r²SCAN gives YAgS₂ (C2) a CBM effective mass of 0.51 mₑ. PBEsol predicts that Sc₂PbZrO₆ (R3) has a CBM effective mass of 1.27 mₑ. AM05 predicts that CsTlPb2Cl6 (R3) has a CBM effective mass of 1.20 mₑ. EV93 gives SbScF₆ (R-3) a CBM effective mass of 1.22 mₑ.